Simulation summary

- amorphous SiO2 film surface with an areal OH density of 4.1/nm², reaction O-[C2H6ClSi]* + Ru(EtCp)2 → O-Ru(EtCp)* + [C2H6ClSi]EtCp (Ru(EtCp)2 = bis(ethylcyclopentadienyl)ruthenium) at a full inhibitor layer of dichlorodimethylsilane (bound by SiMe2Cl2 + H* → SiC2H6Cl* + HCl; 2.8 per nm²), less one molecule per cell,, 1.45 nm² cell, gas at 10 Pa: transition-state theory on HSE06-D3(BJ)//r2SCAN+rVV10 (remark: not checked against measurements; from a constrained structure, not a true saddle; one patch of a glass that a learned potential made; the slab has a lower form; with estimated vibrations) log10 of the site-normalized net reaction rate in s⁻¹ at 150 °C, with competing channels neglected -35.5, log10 of the site-normalized net reaction rate in s⁻¹ at 250 °C, with competing channels neglected -28.1, log10 of the site-normalized net reaction rate in s⁻¹ at 350 °C, with competing channels neglected -23.1
- W (110), bare, reaction Mo(cht)(CO)3 → C10H7MoO3* + H* (by C-H scission; Mo(cht)(CO)3 = tricarbonyl(cycloheptatriene)molybdenum) at a full inhibitor layer of acetylacetone (enol) (bound by Hacac → C5H7O2* + ½ H2; 2.7 per nm²), 1.48 nm² cell, gas at 10 Pa: transition-state theory on rev-vdW-DF2//r2SCAN+rVV10 (remark: not checked against measurements; a product has no bond to the surface, and might desorb; with estimated vibrations) log10 of the site-normalized net reaction rate in s⁻¹ at 150 °C, with competing channels neglected -30.9, log10 of the site-normalized net reaction rate in s⁻¹ at 250 °C, with competing channels neglected -25.9, log10 of the site-normalized net reaction rate in s⁻¹ at 350 °C, with competing channels neglected -22.5
- a-Si3N4 slab terminated by NH2 (4.3 nm⁻²) and NH (4.3 nm⁻²), reaction Ru(chd)(CO)3 → Ru(chd)(CO)2* + CO (Ru(chd)(CO)3 = tricarbonyl(1,3-cyclohexadiene)ruthenium) at a full inhibitor layer of butanal (bound by butanal → C4H8O*; 0.9 per nm²), 1.16 nm² cell, gas at 10 Pa: transition-state theory on ωB97M-V//r2SCAN+rVV10 (remark: not checked against measurements; an unconfirmed saddle; its edge-sharing tetrahedra may be unusually reactive; one patch of a glass that a learned potential made; the slab has a lower form; with estimated vibrations) log10 of the site-normalized net reaction rate in s⁻¹ at 150 °C, with competing channels neglected -10.8, log10 of the site-normalized net reaction rate in s⁻¹ at 250 °C, with competing channels neglected -9.0, log10 of the site-normalized net reaction rate in s⁻¹ at 350 °C, with competing channels neglected -7.7
- Cu (111), bare, reaction HfCp(NMe2)3 → C11H22HfN3* + H* (by C-H scission; HfCp(NMe2)3 = (cyclopentadienyl)tris(dimethylamido)hafnium) at a full inhibitor layer of acetylacetone (enol) (bound by Hacac → C5H7O2* + ½ H2; 2.7 per nm²), 1.48 nm² cell, gas at 10 Pa: transition-state theory on optB88-vdW//r2SCAN+rVV10 (remark: not checked against measurements; a product has no bond to the surface, and might desorb; assumes that the H is carried off; the inhibitors move aside, over an unknown barrier; with estimated vibrations) log10 of the site-normalized net reaction rate in s⁻¹ at 150 °C, with competing channels neglected -6.8, log10 of the site-normalized net reaction rate in s⁻¹ at 250 °C, with competing channels neglected -6.0, log10 of the site-normalized net reaction rate in s⁻¹ at 350 °C, with competing channels neglected -5.4
- amorphous HfO2 film surface with an areal OH density of 6.7/nm², reaction [C4H9S]* + Hf(NMe2)4 → NMe2* + [C4H9S]Hf(NMe2)3 (Hf(NMe2)4 = tetrakis(dimethylamido)hafnium) at a full inhibitor layer of butanethiol (bound by BuSH + OH* → C4H9S* + H2O; 3.3 per nm²), less one molecule per cell,, 1.19 nm² cell, gas at 10 Pa: transition-state theory on ωB97M-V//r2SCAN+rVV10 (remark: not checked against measurements; from a constrained structure, not a true saddle; in the adsorbed product the ligand only bridges to the surface; one patch of a glass that a learned potential made; other bonds change too; the products lie above the transition state; the top may be a constrained point on the way into the layer; with estimated vibrations) log10 of the site-normalized net reaction rate in s⁻¹ at 150 °C, with competing channels neglected -0.5, log10 of the site-normalized net reaction rate in s⁻¹ at 250 °C, with competing channels neglected -1.0, log10 of the site-normalized net reaction rate in s⁻¹ at 350 °C, with competing channels neglected -0.6
- bare Ru(0001), reaction thiophene → C4H4S* (with its ring open), 1.01 nm² cell, gas at 10 Pa: transition-state theory on rev-vdW-DF2//r2SCAN+rVV10 (remark: this method missed its lab check on sticking probabilities) log10 of the site-normalized net reaction rate in s⁻¹ at 150 °C, with competing channels neglected 4.4, log10 of the site-normalized net reaction rate in s⁻¹ at 250 °C, with competing channels neglected 4.4, log10 of the site-normalized net reaction rate in s⁻¹ at 350 °C, with competing channels neglected 4.4, log10 of the site-normalized net reaction rate in s⁻¹ at 450 °C, with competing channels neglected 4.3
- Mo (110), bare, reaction MoOF4 → MoOF3* + F* at a full inhibitor layer of butanethiol (bound by BuSH → C4H9S* + ½ H2; 5.9 per nm²), 1.54 nm² cell, gas at 10 Pa: transition-state theory on optB88-vdW//r2SCAN+rVV10 (remark: not checked against measurements; from a constrained structure, not a true saddle; its electronic state is in doubt; the adsorbed precursor is ionized, so this holds only at about one per cell; the inhibitors move aside, over an unknown barrier; the product can fall back, so it assumes a further step that takes 1 s; the top may be a constrained point on the way into the layer; with estimated vibrations) log10 of the site-normalized net reaction rate in s⁻¹ at 250 °C, with competing channels neglected -6.6, log10 of the site-normalized net reaction rate in s⁻¹ at 400 °C, with competing channels neglected -5.3, log10 of the site-normalized net reaction rate in s⁻¹ at 550 °C, with competing channels neglected -6.4
- amorphous WO3 with an OH density of 4.1 nm⁻², as a model of native W oxide, reaction MoCl5 → MoCl4* + Cl*, 1.46 nm² cell, gas at 10 Pa: transition-state theory on rev-vdW-DF2//r2SCAN+rVV10 (remark: this method missed its lab check on sticking probabilities; one patch of a glass that a learned potential made; the product can fall back, so it assumes a further step that takes 1 s; the saddle may be that of another motion; with estimated vibrations) log10 of the site-normalized net reaction rate in s⁻¹ at 150 °C, with competing channels neglected -3.9, log10 of the site-normalized net reaction rate in s⁻¹ at 250 °C, with competing channels neglected -5.7, log10 of the site-normalized net reaction rate in s⁻¹ at 350 °C, with competing channels neglected -7.0, log10 of the site-normalized net reaction rate in s⁻¹ at 450 °C, with competing channels neglected -7.9
- bare TiN(100) slab, reaction Ru(EtCp)2 → C14H17Ru* + H* (by C-H scission, on the surface's metal atoms; Ru(EtCp)2 = bis(ethylcyclopentadienyl)ruthenium) at a full inhibitor layer of benzotriazole (bound by benzotriazole → C6H4N3* + ½ H2; 5.0 per nm²), 1.78 nm² cell, gas at 10 Pa: transition-state theory on optB88-vdW//r2SCAN+rVV10 (remark: not checked against measurements; from a constrained structure, not a true saddle; the final products' energy is unknown; with estimated vibrations) log10 of the site-normalized net reaction rate in s⁻¹ at 150 °C, with competing channels neglected -51.8, log10 of the site-normalized net reaction rate in s⁻¹ at 250 °C, with competing channels neglected -42.0, log10 of the site-normalized net reaction rate in s⁻¹ at 350 °C, with competing channels neglected -35.4
- amorphous Al2O3 film surface with an areal OH density of 7.2/nm², reaction O-H* + Ru(tmm)(CO)3 → O-Ru(CO)3(tmm·H)* (Ru(tmm)(CO)3 = tricarbonyl(trimethylenemethane)ruthenium) at a full inhibitor layer of ethanol (bound by EtOH + OH* → C2H5O* + H2O; 5.4 per nm²), 1.11 nm² cell, gas at 10 Pa: transition-state theory on r2SCAN+rVV10 (remark: not checked against measurements; from a constrained structure, not a true saddle; one patch of a glass that a learned potential made; the final products' energy is unknown; the slab has a lower form; with estimated vibrations) log10 of the site-normalized net reaction rate in s⁻¹ at 150 °C, with competing channels neglected -48.4, log10 of the site-normalized net reaction rate in s⁻¹ at 250 °C, with competing channels neglected -39.5, log10 of the site-normalized net reaction rate in s⁻¹ at 350 °C, with competing channels neglected -33.4
- amorphous Ta2O5 with 4.7 OH per nm², reaction C3H9OSi* + H* → C3H10OSi at a full inhibitor layer of (dimethylamino)trimethylsilane (bound by SiMe3(NMe2) + H* → SiC3H9* + C2H7N; 3.9 per nm²), 1.27 nm² cell: transition-state theory on ωB97M-V//r2SCAN+rVV10 (remark: r2SCAN+rVV10 missed its lab check on layers' densities and losses; one patch of a glass that a learned potential made; the loss may only thin the layer; the slab has a lower form) log10 of the site-normalized net reaction rate in s⁻¹ at 150 °C, with competing channels neglected -2.0, log10 of the site-normalized net reaction rate in s⁻¹ at 250 °C, with competing channels neglected 0.8, log10 of the site-normalized net reaction rate in s⁻¹ at 350 °C, with competing channels neglected 2.7, log10 of the site-normalized net reaction rate in s⁻¹ at 450 °C, with competing channels neglected 4.1
- monoclinic ZrO2(-111), hydroxylated (4.5 bridging OH per nm²), reaction O-H* + HfCl4 → O-HfCl3* + HCl at a full inhibitor layer of butylphosphonic acid (bound by BuPO3H2 + OH* → PC4H10O3* + H2O; 4.5 per nm²), less one molecule per cell,, 1.33 nm² cell, gas at 10 Pa: transition-state theory on r2SCAN+rVV10 (remark: not checked against measurements; from a constrained structure, not a true saddle; other bonds change too; the reference layer relaxed to a lower form; the separated products may be too high; the true top may be higher; with estimated vibrations) log10 of the site-normalized net reaction rate in s⁻¹ at 150 °C, with competing channels neglected -3.0, log10 of the site-normalized net reaction rate in s⁻¹ at 250 °C, with competing channels neglected -2.5, log10 of the site-normalized net reaction rate in s⁻¹ at 350 °C, with competing channels neglected -2.1